The reaction 1/2 N2(g) → N(surface) on iridium (100) surface, bare before adsorption, with 13.6 × 10¹⁴ N atoms/cm² adsorbed (1.18 nm^2 surface supercell) was studied in r2SCAN+rVV10 (remark: this method missed its lab check; a rebuilt layer, which a real surface needn't reach), where its mean energy of reaction for building up this coverage from zero equals 0.28 eV and its average reaction energy from 10.2 per nm² to this coverage equals 1.07 eV.
Within RPBE ΔSCF on r2SCAN+rVV10 geometries, a C atom (in C4H10NSi; bonded to 2 H and Si, and to 3 Ti of the surface) of reacted SiMe2(NMe2)2 (split into C4H10NSi (on Ti), 2 × H (on Ti) and C2H6N (on Ti)) on clean Ti(0001) (surface coverage 0.84 nm⁻²) (remark: not checked against measurements; other products may be lower) is found to have a vacuum-referenced C 1s binding-energy shift (work function of the adsorbate-free surface added) vs. gas-phase SiMe2(NMe2)2 (C bonded to 3 H and Si) of -1.50 eV.
An O atom (bonded to 1 In, 1 Ga and 1 Zn; 3.06 Å from the defect) at an O vacancy (charge +2; the missing O was bonded to 1 In, 1 Ga and 1 Zn; nearest metals In at 2.2 Å, Ga at 2.5 Å, Zn at 2.7 Å, Zn at 2.7 Å and In at 3.5 Å) in amorphous In-Ga-Zn-O (In:Ga:Zn = 3:2:1) was studied in HSE06 on r2SCAN geometries (remark: such values missed their lab check; a learned potential made the glass), where its ¹⁷O quadrupole coupling constant (C_Q) equals 5.92 MHz.
a free-standing (0001) film of 7 cation layers cut from wurtzite (P63mc) ZnO (2×2 cell, with 2 × (OH⁻ added on the positive face and H⁺ added on the negative face), doped with 1 Ca for Zn per 36 Å² cell, dopants in the outermost cation layer at the polarization's negative face) was studied in PBEsol on r2SCAN+rVV10 geometries (remark: the same calculation in r2SCAN+rVV10 missed its lab check), where its Ca segregation energy relative to the film center, negative when favorable equals -0.146 eV per Ca.
polar orthorhombic (Pca21) ZrO2 with V on 6.25% of the cation sites and N on 3.12% of the anion sites (stress-free, one quasi-random Zr30V2O62N2 cell, uniform polarization reversal with oxygen crossing the cation planes, through Pbcm) was studied in DFT (r2SCAN) (remark: the same calculation in r2SCAN+rVV10 missed its lab check; real films switch at far lower fields), where its intrinsic coercive field from the maximum slope of the switching path, forward equals 13.6 MV/cm and its intrinsic coercive field from the maximum slope of the switching path, backward equals 13.5 MV/cm.
Within optB88-vdW//rev-vdW-DF2, the reaction N2O* → N2* + O* on Ru(0001) precovered with 9.8 O per nm² (1.02 nm² cell) (remark: not checked against measurements) is found to have a reaction energy with each species adsorbed separately of -2.29 eV.
Within hybrid DFT (HSE06), a substitutional vanadium impurity at the Ti site in anatase TiO₂ (charge +2, spin 1/2, about C1 symmetry, nucleus: O with 2 Ti at 2.07 to 2.23 Å and 1 V at 2.09 Å, with the most spin) (remark: a lower, rearranged state exists) is found to have a net p-electron spin within the atom's projector augmented-wave sphere of 0.711 electrons.
Within RPBE//r2SCAN+rVV10, the reaction N(surface) + 3/2 F2(g) → 3 F(surface) + 1/2 N2(g) on AlN(0001), with three F for every four top Al atoms, after replacing 2.0 N per nm² by 3 F each (1.00 nm^2 surface supercell) (remark: not checked against measurements; a rebuilt layer, which a real surface needn't reach; the polar slab has an unscreened field) is found to have a mean energy of reaction for building up this coverage from zero of -10.82 eV.
Within LAK on r2SCAN geometries, an O atom (of a hydroxyl; neighbours Zn at 1.90 Å (which has 4 O), Zn at 2.03 Å (4 O), In at 2.35 Å (5 O); H at 1.002 Å; 1.0 Å from the defect) at interstitial H (charge +1; as a hydroxyl; nearest metals Zn at 2.5 Å, Zn at 2.5 Å, In at 2.7 Å, In at 3.0 Å and In at 3.0 Å) in amorphous In-Zn mixed oxide with a molar In-to-Zn ratio of 1:1 (remark: such values missed their lab check; a learned potential made the glass) is found to have a ¹⁷O quadrupole coupling constant (C_Q) of -4.51 MHz and a quadrupole asymmetry parameter η of 0.09.
Within hybrid DFT (HSE06), a C dangling bond (backed by three Si, a C adatom over a second-layer C) with B in place of the C near the interface of SiO2 on the polar faces of 4H-SiC (d = 0.4 Å into a-SiO₂ from interface 1, 4H-SiC(0001) Si face / a-SiO₂) (remark: one site in one model) is found to have a net magnetic moment (spin only) in charge state +2 of 0.00 Bohr magnetons, a nearest-neighbor distance of the B atom, to O, charge state +2 of 1.427 angstrom and an IAO charge of the B atom, charge state +2 of 0.00 e.
Cl on O's site next to Ga on Al's site in α-Al2O3 [R-3c] (charge +2, spin 1/2, about C1 symmetry, nucleus: O with 3 Al at 1.87 to 2.04 Å and 1 Ga at 2.11 Å, 2.64 Å from the atom with the most spin) was studied in PBEsol on HSE06 geometries (remark: the sign means little, as η is near 1), where its eQV_zz/h at the ¹⁷O nucleus equals 1.80 MHz.
A substitutional La impurity at the Hf site (La_Hf) in cubic HfN [Fm3̄m] was studied in DFT (r2SCAN) (remark: not checked against measurements), where its dissolution energy of La with elemental bulk La and Hf as reference states equals 2.03 eV.
Within r2SCAN ΔSCF, an O atom (of a hydroxyl; neighbours Ga at 1.91 Å (which has 4 O), Zn at 2.08 Å (4 O), Zn at 2.18 Å (5 O); H at 0.971 Å; 0.97 Å from the defect) at interstitial H (charge -1; as a hydroxyl; nearest metals Ga at 2.4 Å, Zn at 2.6 Å, Zn at 2.7 Å, Zn at 2.8 Å and Zn at 2.8 Å) in amorphous Ga-Zn mixed oxide with a molar Ga-to-Zn ratio of 1:5 (remark: a learned potential made the glass; metals trap two of the electrons, and in HSE06 such forms are almost never as stable as charge +1; includes a lasting rearrangement of the glass; without the cell's charged background, about 0.2 eV higher per unit of positive charge) is found to have an O 1s binding energy relative to the average for oxygen in the defect-free film of 1.83 eV.
adsorbed HCHO on Si/Ti-terminated Ti₅Si₃(0001) was studied in rev-vdW-DF2 (remark: this method missed its lab check; the program warned about an electronic state), where its surface binding energy of the adsorbate, E_b (negative if bound) equals -3.16 eV and its formation energy w.r.t. CH₄(g) + H₂O(g) + H₂(g) equals -0.83 eV.
An O atom (bonded to 1 Ga and 3 Zn; 3.44 Å from the defect) at interstitial H (charge -1; as a hydroxyl; nearest metals Zn at 2.4 Å, Zn at 2.5 Å, In at 2.7 Å, In at 2.9 Å and In at 3.0 Å) in amorphous In-Ga-Zn oxide (In:Ga:Zn = 2:1:2) was studied in DFT (r2SCAN) (remark: not checked against measurements; a learned potential made the glass; it may ionize in a larger cell; metals trap two of the electrons, and in HSE06 such forms are almost never as stable as charge +1; includes a lasting rearrangement of the glass; without the cell's charged background, about 0.2 eV higher per unit of positive charge; with the core hole its sign may differ), where its ΔE_B(O 1s, initial state) with respect to the pristine-film O average equals -0.19 eV and its O 1s binding energy shift in the initial-state approximation, relative to the same atom without the defect equals -0.24 eV.
One added atom of aluminum in tetragonal CuAl₂ [I4/mcm] (occupying a Cu site after displacing its Cu atom) was studied in LAK + defect scattering theory (remark: not checked against measurements; less reliable, as a host atom has left its site), where its orientationally averaged specific residual resistivity (dilute limit) equals 5.64 μΩ cm per at.%.